Calculations on hexagonal IrZn2Ge in P63/mmc with LDA+SOC yield an electronic DOS in a window of about ±0.2 eV centered on the Fermi energy of 0.205 states/eV per atom.

With r²SCAN, we obtain for a (010) film of W2MoVO8 (about 10 Å thick (on the ordered crystal's own axes), with S for the outermost O) (remark: doubtful) an electronic DOS in a window of about ±0.2 eV centered on the Fermi energy of 0.370 states/eV per atom, a spin polarisation in the vicinity of the Fermi level of -0.35 % and a largest single-site spin moment (m_max) of 1.477 Bohr magnetons.

Calculations on a (100)-oriented monoclinic HfSnSe2Te2 surface in C2/m (12.4 Å thick film) with WC yield an electronic DOS in a window of about ±0.2 eV centered on the Fermi energy of 0.453 states/eV per atom.

Calculations on a (001)-oriented orthorhombic Ru5AuGa6 surface in Immm (6.4 Å thick film) with r²SCAN (remark: doubtful) yield an electronic DOS in a window of about ±0.2 eV centered on the Fermi energy of 0.847 states/eV per atom.

Calculations on tetragonal MgLa2 in P4/mmm with r²SCAN yield an electronic DOS in a window of about ±0.2 eV centered on the Fermi energy of 1.199 states/eV per atom.

With r2SCAN+SOC, we obtain for a (110)-oriented tetragonal TaCu2Al surface in P4/mmm (10.1 Å thick film) an electronic DOS in a window of about ±0.2 eV centered on the Fermi energy of 0.556 states/eV per atom.

Calculations on a (110)-oriented orthorhombic nickel monogermanide surface in Pnma (4.3 Å thick film) with BEEF-vdW yield an electronic DOS in a window of about ±0.2 eV centered on the Fermi energy of 0.701 states/eV per atom.

Calculations on a (100)-oriented monoclinic Ti2TaMo6 surface in C2/m (7.7 Å thick film) with rev-vdW-DF2 yield an electronic DOS in a window of about ±0.2 eV centered on the Fermi energy of 1.108 states/eV per atom.

With GGA-PBEsol, we obtain for tetragonal Ti5Ru4Pd in P4/mmm an electronic DOS in a window of about ±0.2 eV centered on the Fermi energy of 0.688 states/eV per atom, a Hill-averaged shear modulus GH of 87.95 GPa, an E_Hill of 232.6 GPa, a single-crystal elastic constant C11 of 373.6 GPa, a single-crystal elastic constant C12 of 132.0 GPa and a single-crystal elastic constant C13 of 164.0 GPa.

With r²SCAN, we obtain for orthorhombic Sr2Au2Sb in Immm an electronic DOS in a window of about ±0.2 eV centered on the Fermi energy of 0.415 states/eV per atom.

With GGA-PBEsol, we obtain for hexagonal SrMgZn in P-6m2 an electronic DOS in a window of about ±0.2 eV centered on the Fermi energy of 0.874 states/eV per atom, an avg. Fermi velocity vF of 5.156 10⁵ m/s, a Hill-averaged shear modulus GH of 12.60 GPa, an E_Hill of 32.95 GPa, a single-crystal elastic constant C11 of 51.66 GPa and a single-crystal elastic constant C12 of 28.28 GPa.

With GGA-PBEsol, we obtain for the (11-20) surface of Nb3PdS6 in R-3 (8.7 Å film) an electronic DOS in a window of about ±0.2 eV centered on the Fermi energy of 0.446 states/eV per atom.

Calculations on the (100) surface of Mg4Zr5 in I4/mmm (9.4 Å film) with r²SCAN yield an electronic DOS in a window of about ±0.2 eV centered on the Fermi energy of 1.082 states/eV per atom.

With HSE, we obtain for a (001)-oriented orthorhombic Ti2CrCN2 surface in Immm (13.3 Å thick film) an electronic DOS in a window of about ±0.2 eV centered on the Fermi energy of 0.171 states/eV per atom, a spin polarisation in the vicinity of the Fermi level of -24.30 % and a largest single-site spin moment (m_max) of 2.467 Bohr magnetons.

With r²SCAN, we obtain for a (001)-oriented monoclinic Ti2VC2 surface in C2/m (11.0 Å thick film) an electronic DOS in a window of about ±0.2 eV centered on the Fermi energy of 0.650 states/eV per atom.

With r2SCAN+rVV10, we obtain for a (10-10)-oriented trigonal Ca2Au6Sb surface in P-3m1 (11.0 Å thick film) an electronic DOS in a window of about ±0.2 eV centered on the Fermi energy of 0.330 states/eV per atom.